{"compound": "amorphous In2O3", "system": "O atom (bonded to 4 In at 2.09 to 2.33 Å), defect-free, quenched sample 1", "method": "LAK on r2SCAN geometries", "remark": "such values missed their lab check; a learned potential made the glass", "quadrupole coupling C_Q of ¹⁷O [MHz]": 1.13}
{"compound": "gaseous ReI", "method": "PBE0-D3(BJ)", "remark": "a ground state's spin is unsure", "Re-I distance (centre to ligand) [Å]": 2.688, "intrinsic atomic orbital charge on the central Re [e]": 0.60, "Bader charge on the central Re [e]": 0.48}
{"compound": "an O vacancy with added H near the interface of amorphous Al2O3 on amorphous InGaZnO4", "system": "1.5 Å into the amorphous InGaZnO4 from interface 1", "method": "HSE06", "remark": "one site in one model; a nearby site is lower; a lower state of another sort isn't counted; a lower structure may be missing; the passivant doesn't stay bonded at the defect; not checked against measurements", "binding energy (positive if bound) relative to a free H atom (Fermi level at the VBM of amorphous InGaZnO4) [eV]": 5.63, "binding energy (positive if bound) relative to a free H atom (Fermi level at mid-gap of amorphous InGaZnO4) [eV]": 4.32, "binding energy (positive if bound) relative to a free H atom (Fermi level at the CBM of amorphous InGaZnO4) [eV]": 3.00}
{"compound": "β-Si3N4(0001), surface coverage 6.0 NH2 nm⁻² and 6.0 NH nm⁻²", "system": "reaction N-H* + SiMe3Cl → N-SiMe2Cl* + CH4 (first ligand exchange), 1.50 nm² supercell", "method": "HSE06-D3(BJ)//r2SCAN+rVV10", "remark": "r2SCAN+rVV10 missed its lab check on barriers; a higher saddle may lie on the way", "activation barrier (from the adsorbed state) [eV]": 2.22, "transition-state energy (relative to the separated reactants) [eV]": 1.71, "reverse barrier (from the adsorbed products) [eV]": 3.07, "overall barrier (largest rise from any state to a later one, desorption included) [eV]": 2.22}
{"compound": "gaseous PCl", "system": "name: phosphorus monochloride", "method": "B2GP-PLYP-D3(BJ)//ωB97X-D3(BJ)", "remark": "not checked against measurements", "vertical ionization energy [eV]": 9.28, "adiabatic ionization energy [eV]": 9.15, "vertical electron affinity [eV]": 0.91, "adiabatic electron affinity [eV]": 1.07, "anion vertical detachment energy [eV]": 1.19}
{"compound": "AlN(10-10) slab, initially bare, with H surface coverage of 19.4 atoms per square nanometre", "system": "removal of one surface atom as NH3(g), 0.93 nm² supercell", "method": "r2SCAN+rVV10", "remark": "not checked against measurements; a rebuilt layer, which a real surface needn't reach; an upper bound", "removal energy (at the easiest site found, with any ligands taken from the surface) [eV]": 1.01}
{"compound": "monoclinic ZrO2", "system": "(Si_Zr–H_i) defect complex, charge -1, C1 symmetry, local vibrational mode: the highest of 6, mainly a stretch of Si-H", "method": "r2SCAN", "isotope shift of the harmonic wavenumber (D in place of the defect's H) [cm-1]": -758.4, "harmonic H/D wavenumber ratio (D in place of the defect's H)": 1.391, "isotope shift of the harmonic wavenumber (³⁰Si in place of ²⁸Si at the defect's Si) [cm-1]": -2.9}
{"compound": "Si", "space_group": "P63/mmc", "system": "slip by [0001] on (10-10), between atomic planes 2.21 Å apart", "method": "HSE06 on r2SCAN geometries", "remark": "not checked against measurements", "unstable stacking fault energy (relaxed only along the normal) [mJ/m²]": 1553}
{"compound": "clean molybdenum (110) surface", "system": "reaction MoO2Cl2 → MoO2Cl* + Cl* at a full inhibitor layer of 2,2,6,6-tetramethyl-3,5-heptanedione (enol) (bound by Hthd → C11H19O2* + ½ H2; 1.3 per nm²), 1.54 nm² slab cell, gas phase at 10 Pa", "method": "transition-state theory on optB88-vdW//r2SCAN+rVV10", "remark": "not checked against measurements; an upper limit; with estimated vibrations", "log10 of the net rate per site in s⁻¹, ignoring competing reactions (250 °C)": 4.2, "log10 of the net rate per site in s⁻¹, ignoring competing reactions (400 °C)": 4.2, "log10 of the net rate per site in s⁻¹, ignoring competing reactions (550 °C)": 4.1}
{"compound": "gas-phase dissociative electron attachment e⁻ + Si(NMe2)(OEt) → Si(OEt) + NMe2⁻", "method": "ωB97M-V//ωB97X-D3(BJ)", "remark": "not checked against measurements", "thermochemical threshold energy at 0 K [eV]": 3.53}
{"compound": "interstitial H near the a-Al2O3/a-In3GaZn2O8 interface", "system": "on the a-In3GaZn2O8 side, 6.8 Å from interface 2, bonds: 1 O at charge +1, 1 In and 1 Zn at charge -1", "method": "r2SCAN", "remark": "one site in one model; one charge is only metastable; the same calculation in HSE06 missed its lab check", "transition level above valence band of amorphous In3GaZn2O8 (+1/-1) [eV]": 2.54}
{"compound": "tetragonal SnO", "system": "Si_i", "method": "r2SCAN+rVV10", "distance from the Si atom to its nearest neighbour, O (charge +1) [Å]": 1.74}
{"compound": "native oxide of tungsten, modeled as amorphous WO3 with 4.1 OH per nm²", "system": "reaction O-H* + Ru(EtCp)(NC4H4) → O-Ru(EtCp)* + pyrrole (Ru(EtCp)(NC4H4) = (ethylcyclopentadienyl)(pyrrolyl)ruthenium), surface cell area 1.46 nm²", "method": "optB88-vdW//r2SCAN+rVV10", "remark": "not checked against measurements; one patch of a glass that a learned potential made", "reaction energy (from the separated reactants to the adsorbed products) [eV]": -1.40, "reaction energy (from the separated reactants to the separated products) [eV]": -0.49, "desorption energy of the gaseous product [eV]": 0.92}
{"compound": "amorphous SiO2 with 4.1 OH per nm²", "system": "reaction OH* + HCOOH → O2CH* + H2O, 1.45 nm² cell, gas at 10 Pa", "method": "transition-state theory on r2SCAN+rVV10", "remark": "this method missed its lab check on sticking probabilities; a higher saddle may lie on the way; an unconfirmed saddle; one patch of a glass that a learned potential made; other bonds change too; the slab has a lower form; with estimated vibrations", "log10 of the net rate per site in s⁻¹, ignoring competing reactions (150 °C)": -1.8, "log10 of the net rate per site in s⁻¹, ignoring competing reactions (250 °C)": -1.7, "log10 of the net rate per site in s⁻¹, ignoring competing reactions (350 °C)": -1.5, "log10 of the net rate per site in s⁻¹, ignoring competing reactions (450 °C)": -1.5}
{"compound": "m-HfO2", "system": "(v_O–v_O) defect complex, charge -1, spin 1/2, on the O site with 4 Hf at a mean 2.20 Å and the O site with 4 Hf at a mean 2.20 Å, about Ci symmetry, nucleus: Hf with 5 O at 2.05 to 2.25 Å, with the most spin, mean of 2 alike", "method": "r2SCAN on HSE06 geometries", "remark": "hardly checked against measurements for such a metal; the orbital term is left out, and may be large; the isotropic part lacks core polarization", "isotropic ¹⁷⁷Hf hyperfine coupling a [MHz]": 15.9, "axial ¹⁷⁷Hf hyperfine coupling b (A∥ = a + 2b) [MHz]": -5.82}
{"compound": "amorphous InGaZnO4 (cooled at 3 K/ps)", "system": "O atom (bonded to 1 In, 1 Ga and 1 Zn; 2.67 Å from the defect) at interstitial H (charge +1; as a hydroxyl; nearest metals Zn at 2.3 Å, Ga at 2.4 Å, In at 2.5 Å, In at 2.8 Å and Zn at 3.0 Å)", "method": "HSE06 on r2SCAN geometries", "remark": "such values missed their lab check; a learned potential made the glass; includes a lasting rearrangement of the glass; the sign means little, as η is near 1", "quadrupole coupling C_Q of ¹⁷O [MHz]": 4.02}
{"compound": "adsorbate-free Ru(0001)", "system": "surface Ru atom (bonded to 9 Ru, and to C of the adsorbate; 0.1 Å above the adsorbate-free surface's top heavy atom) beside reacted CoCp(CO)2 (split into C6H5CoO (on Ru) and CO (on Ru)), adsorbed at an areal density of 0.99/nm²", "method": "RPBE ΔSCF on r2SCAN+rVV10 geometries", "remark": "its lab check passed, but had no case like this; other products may be lower", "core-level Ru 3d5/2 binding energy (from the Fermi level, calibrated to one measured line) [eV]": 279.93, "core-level Ru 3d5/2 binding-energy shift (relative to the substrate's own line) [eV]": -0.07}
{"compound": "amorphous Ga-Zn-O with Ga:Zn = 5:1", "system": "Ga atom (bonded to 4 O; 3.39 Å from the defect) at an O vacancy holding two H (charge 0; as two H on metals; the missing O was bonded to 3 Ga; nearest metals Ga at 1.6 Å, Ga at 2.0 Å, Ga at 2.1 Å, Ga at 3.5 Å and Ga at 3.5 Å)", "method": "r2SCAN", "remark": "not checked against measurements; a learned potential made the glass; with the core hole its sign may differ", "initial-state Ga 1s binding-energy shift (relative to its element's mean in the defect-free film) [eV]": -0.18, "initial-state Ga 1s binding-energy shift (relative to the same atom without the defect) [eV]": -0.33}
{"compound": "Si0.5Ge0.5(001)-(2×1) with H background coverage around the reaction site", "system": "reaction Si2H6(g) → SiH3* + SiH3* (dissociative adsorption) at the two atoms of one dimer (bare Si and bare Si), 2.46 nm² supercell", "method": "transition-state theory on RPBE//r2SCAN+rVV10", "remark": "r2SCAN+rVV10 missed its lab check on barriers; one random arrangement of the alloy", "log10 of the rate of crossing the barrier in s⁻¹ (from the gas at 1 Torr, per free site, 400 °C)": -5.1, "log10 of the rate of crossing the barrier in s⁻¹ (from the gas at 1 Torr, per free site, 600 °C)": -3.5, "log10 of the rate of crossing the barrier in s⁻¹ (from the gas at 1 Torr, per free site, 800 °C)": -2.5, "log10 of the rate of crossing the barrier in s⁻¹ (from the gas at 1 Torr, per free site, 1000 °C)": -1.7}
{"compound": "gaseous c-C4F7⁺", "system": "singlet, cation of: heptafluorocyclobutyl radical", "method": "ωB97X-D3(BJ)", "zero-point energy [eV]": 1.189}
{"compound": "metathesis reaction SiCl4 + AlH(CH3)2 → SiHCl3 + Al(CH3)2Cl in the gas phase", "method": "transition-state theory with Eckart tunneling on ωB97M-V//ωB97X-D3(BJ)", "remark": "not checked against measurements; overstated, as the saddle lies below the reactants", "log10 of the reaction probability per collision (100 °C, high-pressure limit)": -5.7, "log10 of the reaction probability per collision (200 °C, high-pressure limit)": -5.6, "log10 of the reaction probability per collision (300 °C, high-pressure limit)": -5.6, "log10 of the reaction probability per collision (400 °C, high-pressure limit)": -5.6}
{"compound": "the gas-phase dissociative electron attachment e⁻ + SiMe2(SiH3) → SiMe(SiH3) + CH3⁻", "method": "CCSD(T)//ωB97X-D3(BJ)", "remark": "not checked against measurements", "thermochemical threshold energy at 0 K [eV]": 2.75}
{"compound": "amorphous 4:1:1 indium-gallium-zinc oxide", "system": "O atom (bonded to 3 In and 1 Ga at 2.07 to 2.22 Å), pristine, quenched model 2", "method": "r2SCAN", "remark": "such values missed their lab check; a learned potential made the glass", "quadrupole coupling C_Q of ¹⁷O [MHz]": -1.98, "field-gradient asymmetry η": 0.71}
{"compound": "H on an interstitial site at the (131) twin boundary in C54-structured TiSi2", "system": "most stable site, one solute atom per 0.73 nm², with a the shortest axis and c the longest", "method": "r2SCAN", "shortest H-Ti distance from the solute [Å]": 1.87, "shortest H-Si distance from the solute [Å]": 2.03, "Bader charge of the H solute [e]": -0.54, "Voronoi volume of the H solute [Å³]": 8.3}
{"compound": "gaseous MoO2Cl2(NHMe2)⁺", "system": "doublet, in loosely held pieces, cation of: dichloro(dimethylamine)dioxomolybdenum", "method": "ωB97X-D3(BJ)", "Hirshfeld charge on the Mo atom [e]": 0.91, "least positive Hirshfeld charge on one O atom [e]": -0.33, "most positive Hirshfeld charge on one O atom [e]": -0.28, "Hirshfeld charge on each Cl atom [e]": -0.08, "Hirshfeld spin population on the Mo atom": 0.00, "Hirshfeld spin population on each O atom": 0.00}
{"compound": "reaction AlH2(acac)* → AlH2* + acac* on Al-terminated RuAl(100)", "system": "acac: acetylacetonate", "method": "RPBE//rev-vdW-DF2", "remark": "this method puts whole depositions too far uphill", "reaction energy (each species adsorbed separately) [eV]": 0.77}
{"compound": "the aqueous oxidation of the Ge-H bond of Ge(SiH3)3-H (a cluster model of SiGe) by HO2⁻", "system": "3 further explicit waters, etchant at 1 mol/L, one-step oxidation", "method": "LC-ωPBE-D3(BJ)/SMD//B3LYP-D4", "remark": "this method missed its lab check; ωB97M-V's barriers for Ge and SiGe are far above those from measured etch rates", "Gibbs energy barrier at 25 °C (largest rise from the reactants or any minimum reached first) [kJ/mol]": 150.6, "log10 of the Eyring rate per bond in s⁻¹ (25 °C, 1 mol/L of etchant)": -13.6}
{"compound": "adsorbate-free (0001) surface of the α polymorph of Al2O3", "system": "band of the torsion of CH3 bonded to Si (2 modes per cell) at the reacting site after the step SiMe3(NMe2) → SiMe3* + NMe2*, 1.4 nm² surface cell", "method": "r2SCAN+rVV10", "remark": "such values missed their lab check in r2SCAN+rVV10; the product may have lower forms", "harmonic wavenumber (intensity-weighted mean) [cm-1]": 316, "harmonic wavenumber with D in place of H [cm-1]": 250}
{"compound": "reaction of HF2⁻ with Si(OSiH3)3-GeH3 in water, breaking the Si–Ge bond (cluster model of native-oxide-covered SiGe)", "system": "3 additional explicit H₂O, etchant at 1 mol L⁻¹, associative reaction path", "method": "PBE0-D3(BJ)/SMD//B3LYP-D4", "remark": "this method missed its lab check; B3LYP-D4 and ωB97M-V disagree, so the saddle may be misplaced; ωB97M-V's barriers for Ge and SiGe are far above those from measured etch rates", "Gibbs energy barrier at 25 °C (largest rise from the reactants or any minimum reached first) [kJ/mol]": 67.0, "log10 of the Eyring rate per bond in s⁻¹ (25 °C, 1 mol/L of etchant)": 1.0}
{"compound": "the gas-phase reaction MoCl3(OH)2 → MoCl3(OH) + OH", "method": "PBE0-D3(BJ)", "remark": "not checked against measurements", "bond dissociation enthalpy at 298 K [kJ/mol]": 270.1, "reaction entropy at 298 K and 1 bar [J/(mol K)]": 167}
{"compound": "[Cr(SO4)(H2O)5]⁺(aq)", "system": "octahedral, quartet, ligand bound by 1 sulfuryl O; ligand, in any protonation state: sulfate", "method": "ωB97M-V/SMD//B3LYP-D4 with no outer waters", "intrinsic atomic orbital charge on Cr [e]": 1.58, "intrinsic atomic orbital charge on the SO4 ligand [e]": -1.45, "mean intrinsic atomic orbital charge per water ligand [e]": 0.17, "intrinsic atomic orbital charge on the most positive H [e]": 0.452, "spin population on Cr": 2.92}
{"compound": "gas-phase dissociation 2-C5F8 → CF3CCCF2 + CF3", "system": "parent molecule: octafluoro-2-pentyne", "method": "PBE0-D3(BJ)//ωB97X-D3(BJ)", "remark": "not checked against measurements", "bond dissociation energy at 0 K [eV]": 3.24}